crystal; space group; functional; result
K2HgBr4; Pbam; r2SCAN+rVV10; "first-neighbor distance r(Hg–Br) 2.60 Å; first-neighbor distance r(K–Br) 3.27 Å"
Li1 Pu1 Rb1 S3; Cmcm; r2SCAN+rVV10; "first-neighbor distance r(Li–S) 2.38 Å; first-neighbor distance r(Pu–S) 2.70 Å; first-neighbor distance r(Rb–S) 3.34 Å"
Ag1 Mg4 Sc5; P4/mmm; r2SCAN; "first-neighbor distance r(Sc–Ag) 2.98 Å; first-neighbor distance r(Sc–Mg) 3.09 Å"
Ca1 Pt1 Y1; C2/m; r2SCAN; "first-neighbor distance r(Y–Pt) 2.85 Å; first-neighbor distance r(Ca–Pt) 2.92 Å"
Hf1 Nb2 Ti2; P2_1/m; r2SCAN; "first-neighbor distance r(Ti–Nb) 2.59 Å; shortest Nb–Nb distance 2.67 Å; first-neighbor distance r(Hf–Nb) 2.87 Å"
Br5 Mn1 Rb1 Sn1; C2/c; r2SCAN+U+rVV10; "first-neighbor distance r(Mn–Br) 2.51 Å; first-neighbor distance r(Sn–Br) 2.85 Å; first-neighbor distance r(Rb–Br) 3.34 Å"
Co3 La1 P2; Pmmn; r2SCAN; "first-neighbor distance r(Co–P) 2.15 Å; first-neighbor distance r(La–P) 2.91 Å; first-neighbor distance r(La–Co) 2.93 Å"
Ga2 La1 Mg1 Pt2; P-3m1; r2SCAN; "first-neighbor distance r(Pt–Ga) 2.53 Å; first-neighbor distance r(Mg–Ga) 2.87 Å; first-neighbor distance r(La–Pt) 3.30 Å"
monoclinic Li3Fe2(PO4)3; -; r2SCAN+U; "first-neighbor distance r(P–O) 1.51 Å; first-neighbor distance r(Li–O) 1.87 Å; first-neighbor distance r(Fe–O) 1.90 Å"
Hf1 Mg3 Ni4; P4/mmm; r2SCAN; "first-neighbor distance r(Hf–Ni) 2.64 Å; first-neighbor distance r(Mg–Ni) 2.64 Å"
Mg15 Sc4 Y1; P4/mmm; r2SCAN; "first-neighbor distance r(Sc–Mg) 3.16 Å; shortest Mg–Mg distance 3.17 Å; first-neighbor distance r(Y–Mg) 3.24 Å"
Nb1 S2 Se4 Ta2; P3m1; r2SCAN+rVV10; "first-neighbor distance r(Nb–S) 2.50 Å; first-neighbor distance r(Ta–Se) 2.59 Å"
Au2 Ca1 Ga4 Pd1; R-3m; r2SCAN; "first-neighbor distance r(Au–Ga) 2.52 Å; first-neighbor distance r(Pd–Ga) 2.57 Å; first-neighbor distance r(Ca–Au) 3.16 Å"
KCuHgBr4; P21/m; r2SCAN+rVV10; "first-neighbor distance r(Cu–Br) 2.40 Å; first-neighbor distance r(Hg–Br) 2.55 Å; first-neighbor distance r(K–Br) 3.30 Å"
Br5 Pa1; P2_1/c; r2SCAN+rVV10; first-neighbor distance r(Pa–Br) 2.64 Å
orthorhombic Nd2NiO4; Cmce; r2SCAN+U; "first-neighbor distance r(Ni–O) 1.96 Å; first-neighbor distance r(Nd–O) 2.30 Å"